## (0001) hcp Ti/(110) bcc Mo heterojunction, the lowest in energy of 3 small samples, listed from the bottom up, matched at 14:15 surface cells, strained by up to 0.7%, close-packed rows parallel, with about 50% of the atoms exchanged at random between the two interfacial planes
LDA + Landauer transport results
remark: the same calculation in r2SCAN missed its lab check on sharp joins of pure metals; the mixing is imposed, and needn't be stable; may not be converged; its magnetic state is unsure
specific resistance of one spin channel alone (spin up): 4.26 fΩ m²
specific resistance of one spin channel alone (spin down): 4.26 fΩ m²

## InGaZnO4 (space group P2/m), Hf on In's site next to interstitial O, Ga and Zn ordered in rows, charge 0, spin 1/2, on the In site with 6 O at a mean 2.19 Å, about Cs symmetry, nucleus: In with 6 O at 2.08 to 2.31 Å, 2.08 Å from the atom with the most spin, mean of 2 alike
r²SCAN on HSE06 geometries results
remark: this charge is never the stable one; the isotropic part lacks core polarization
isotropic ¹¹⁵In hyperfine coupling a: -98.6 MHz
axial ¹¹⁵In hyperfine coupling b (A∥ = a + 2b): -1.35 MHz

## polar orthorhombic (Pca21) ZrO2, (001) film at +1% biaxial strain, uniform polarization reversal through the tetragonal structure
DFT-PBEsol results
remark: not checked against measurements
switching barrier: 43.6 meV per formula unit
spontaneous polarization (half the charge switched along c): 50.8 μC/cm²

## diamond (carbon), Zn interstitial defect, charge -1, 1 unpaired electron, no free-carrier scattering, 1e20 defects/cm³, 300 K, relaxation-time approximation
r²SCAN + T-matrix and Boltzmann transport results
remark: this method missed its lab check on dopants that give free carriers; leaves out scattering by the defect's spin or reorientation
phonon frequency (below which 50% of the heat is carried): 5.0 THz
phonon mean free path (below which 50% of the heat is carried): 840 nm

## Hf on W's site beside an adatom of H in free-standing monolayer 2H-WS2
dielectric-dependent range-separated hybrid r²SCAN results
most stable charge with Fermi level in mid gap: -1 e
highest stable charge: 1 e
lowest stable charge: -1 e

## B–N bond cleavage in B(OH)2-NHSiH3 (a cluster model of SiBN) by OH⁻ in aqueous solution, 3 further explicit waters, etchant at 1 mol/L, associative path
LC-ωPBE-D3(BJ)/SMD//B3LYP-D4 results
remark: this method missed its lab check
Gibbs energy barrier at 25 °C (largest rise from the reactants or any minimum reached first): 60.8 kJ/mol
log10 of the Eyring rate per bond in s⁻¹ (25 °C, 1 mol/L of etchant): 2.1

## amorphous InGaZnO_x (In/Ga/Zn molar ratio 1/3/2), defect-free, quenched sample 3
r²SCAN ΔSCF results
remark: such values missed their lab check; a learned potential made the glass
change in the mean binding-energy difference O 1s less In 3d (relative to crystalline In2O3): 0.05 eV
change in the mean binding-energy difference O 1s less Ga 2p (relative to crystalline β-Ga2O3): -0.27 eV
change in the mean binding-energy difference O 1s less Zn 2p (relative to crystalline ZnO): -0.33 eV

## indium(III) antimonide, Mg-on-In substitution
r²SCAN+rVV10 with HSE06 band edges results
remark: this method missed its lab check
highest stable charge: 0.00 e
lowest stable charge: -1 e

## free-standing (001) slab of polar orthorhombic (Pca21) Hf0.5Zr0.5O2 with 6 cation layers, polar axis c, Hf and Zr in alternate planes, 1×2 cell, with 2 × (OH⁻ added on the positive face and H⁺ added on the negative face), doped with 1 La for Hf and 1 interstitial H per 53 Å² cell, dopants in the outermost cation layer at the polarization's negative face
r²SCAN+rVV10 results
remark: this method missed its lab check; includes a lasting rearrangement of the host with the dopants in the middle
segregation energy from the film's middle (negative if favorable): -2.289 eV per La

## SiBr4 on clean W(110), coverage 0.88 per nm², reacted: split into SiBr (on W) and 3 × Br (on W), 3 Br-Si bonds opened
r²SCAN+rVV10 results
shortest bond from adsorbate Si to surface W: 2.42 Å
shortest bond from adsorbate Br to surface W: 2.58 Å

## an isolated pair of neutral B and Cd atoms, lowest electronic state found, relative to the separate atoms
scalar-relativistic r²SCAN results
remark: not checked against measurements
interaction energy (1.5 Å apart): 4.758 eV
interaction energy (1.6 Å apart): 2.937 eV
interaction energy (1.8 Å apart): 0.792 eV
interaction energy (2 Å apart): -0.188 eV
interaction energy (2.2 Å apart): -0.538 eV

## gas-phase reaction e + IrOI2 → IrI2 + O⁺ + 2e
ωB97M-V//ωB97X-D3(BJ) results
remark: not checked against measurements
thermochemical threshold energy at 0 K: 17.91 eV